First-principles data

Sc2PSe [R-3m]; r2SCAN meta-GGA; E<sub>f</sub>: -1.85 eV/atom
Y<sub>2</sub>Ru<sub>2</sub>Si<sub>2</sub>C [C2/m]; r2SCAN meta-GGA; plasma frequency: 2.81 eV; root-mean-square Fermi velocity: 3.54 ×10⁵ m/s; ρ·λ: 24.7 ×10⁻¹⁶ Ω m²; minimum plasma frequency: 2.52 eV; largest principal plasma frequency: 3.18 eV; ρλ product along the best axis: 20.1 ×10⁻¹⁶ Ω m²